formula; case; method; remark; average tail tilt angle from the surface normal [°]
bare CoSi2(111), ending in a Si-Co-Si trilayer; ordered monolayer of the thiol C18H38S (R-SH → RS* + ½ H2, R = octadecyl), packing density 3.28 molecules/nm², 2 per supercell; rev-vdW-DF2; "this kind of calculation missed its lab check; such tilts were far too large"; 55
clean Co(0001); ordered monolayer of the thiol C12H26S (R-SH → RS* + ½ H2, R = dodecyl), packing density 5.44 molecules/nm², 2 per supercell; rev-vdW-DF2; "this kind of calculation missed its lab check; such tilts were far too large"; 22.5
(0001) face of α-quartz (SiO2) carrying 9.7 geminal silanol groups per square nanometre; ordered monolayer of the silanetriol C7H10O3Si (O-H* + R-Si(OH)3 → O-Si(OH)2R* + H2O, R = benzyl), packing density 3.25 molecules/nm², 2 per supercell; rev-vdW-DF2; "this kind of calculation missed its lab check; such tilts were far too large; the silanes aren't cross-linked"; 40.5
clean Rh(111); ordered monolayer of the alcohol C8H18O (R-OH → RO* + ½ H2, R = octyl), packing density 4.6 molecules/nm², 2 per supercell; rev-vdW-DF2; "this kind of calculation missed its lab check; such tilts were far too large"; 36.5